Simulation summary

Compound & Space group & Method & Electrical resistivity at 300 K [μΩ-cm] \\
\hline
WRh3 & P63/mmc & DFT-PBEsol & 19 \\
hexagonal Hf₂PbC & P6₃/mmc & DFT-PBEsol & 15 \\